First-principles data

| Formula | System | Theory | Remark | Result |
|---|---|---|---|---|
| dried amorphous SiO2, with strained, exposed Si and 1.4 free OH per nm² | MoCl5 adsorbed, 1.45 nm² cell | transition-state theory on HSE06-D3(BJ)//r²SCAN+rVV10 | not checked against measurements; one patch of a glass that a learned potential made; the slab has a lower form | Arrhenius activation energy E_a,des for desorption of the intact molecule, T = 250 °C 0.97 eV; log10 of the rate coefficient for molecular desorption in s⁻¹ at 150 °C 6.6; log10 of the rate coefficient for molecular desorption in s⁻¹ at 250 °C 8.8; log10 of the rate coefficient for molecular desorption in s⁻¹ at 350 °C 10.3; log10 of the rate coefficient for molecular desorption in s⁻¹ at 450 °C 11.4 |
| bare Ru(0001) | (3-aminopropyl)triethoxysilane adsorbed, 1.01 nm² cell | transition-state theory on r²SCAN+rVV10 | crowded by its periodic images | Arrhenius activation energy E_a,des for desorption of the intact molecule, T = 250 °C 2.63 eV; log10(A_des / s⁻¹) for molecular desorption at 250 °C 20.6; log10 of the rate coefficient for molecular desorption in s⁻¹ at 150 °C -10.8; log10 of the rate coefficient for molecular desorption in s⁻¹ at 250 °C -4.7; log10 of the rate coefficient for molecular desorption in s⁻¹ at 350 °C -0.7; log10 of the rate coefficient for molecular desorption in s⁻¹ at 450 °C 2.2 |